DFT results

At the PBEsol level, Sn4GeTe5 in R-3m shows a lattice constant a of 4.388 Å, a lattice constant c of 53.90 Å, a density of 6.572 g/cm³ and a mean distance to the nearest neighbour of 3.092 Å.
According to PBEsol, tetragonal BeZnS2 in P-4m2 (3 GPa) has a lattice constant a of 3.545 Å, a lattice constant c of 5.102 Å, a density of 3.588 g/cm³, a mean distance to the nearest neighbour of 2.144 Å, a shortest distance from Zn to its first shell of neighbours of 2.272 Å and a longest distance from Zn to its first shell of neighbours of 2.272 Å.
According to r2SCAN, Ca2IrCuN2 in Pmmm has a lattice constant a of 3.693 Å, a lattice constant b of 3.706 Å, a lattice constant c of 6.982 Å, a density of 6.324 g/cm³ and a mean distance to the nearest neighbour of 2.070 Å.
At the r2SCAN level, tetragonal SiC in P42/mnm shows a lattice constant a of 5.287 Å, a lattice constant c of 3.075 Å, a density of 3.098 g/cm³ and a mean distance to the nearest neighbour of 1.859 Å. When SiC (phase not stated) is measured, the density is 3.211 g/cm³ (black abrasive grain, 98.7% SiC).
At the r2SCAN level, orthorhombic Ti2NbNi in Cmmm shows a lattice constant a of 4.367 Å, a lattice constant b of 4.368 Å, a lattice constant c of 6.437 Å, a density of 6.689 g/cm³, a mean distance to the nearest neighbour of 2.675 Å and a mean distance from Ni to its 8 nearest neighbours of 2.636 Å.
At the r2SCAN level, trigonal TlGeSbBr6 in P312 shows a lattice constant a of 7.218 Å, a lattice constant c of 7.256 Å, a density of 4.455 g/cm³ and a mean distance to the nearest neighbour of 2.874 Å.
According to r2SCAN, rock-salt TiC has a lattice constant a of 4.328 Å, a density of 4.907 g/cm³, a mean distance to the nearest neighbour of 2.164 Å, a shortest distance from Ti to its first shell of neighbours of 2.164 Å and a longest distance from Ti to its first shell of neighbours of 2.164 Å. Experimentally, it has a = 4.329 Å (NaCl (B1) type, stoichiometric composition) and a density of 4.93 g/cm³ (face-centred cubic, 298 K).
According to r2SCAN, cubic Sc3ZnC in Pm-3m has a lattice constant a of 4.494 Å, a density of 3.883 g/cm³, a mean distance to the nearest neighbour of 2.433 Å and a mean distance from C to its 6 nearest neighbours of 2.247 Å.
According to HSE06, monoclinic Cd2Si2PAs3 in C2 has a lattice constant a of 12.26 Å, a lattice constant b of 5.881 Å, a lattice constant c of 5.842 Å, a density of 4.789 g/cm³, a mean distance to the nearest neighbour of 2.379 Å and a β of the conventional cell of 117.9 °.
According to r2SCAN+D3(BJ), orthorhombic VMo2TaS8 in Pmm2 has a lattice constant a of 3.213 Å, a lattice constant b of 12.11 Å, a lattice constant c of 5.577 Å, a density of 5.206 g/cm³, a mean distance to the nearest neighbour of 2.390 Å and a shortest distance from V to its first shell of neighbours of 2.350 Å.
According to PBEsol, monoclinic Ba2Bi3 in C2/m has a lattice constant a of 9.142 Å, a lattice constant b of 10.09 Å, a lattice constant c of 4.772 Å, a density of 7.973 g/cm³, a mean distance to the nearest neighbour of 3.392 Å and a mean distance from Bi to its 3 nearest neighbours of 3.288 Å.
According to r2SCAN, LaLuNb2O8 in Cm has a lattice constant a of 14.93 Å, a lattice constant b of 3.891 Å, a lattice constant c of 5.522 Å, a density of 6.503 g/cm³, a mean distance to the nearest neighbour of 1.993 Å and a β of the conventional cell of 91.85 °.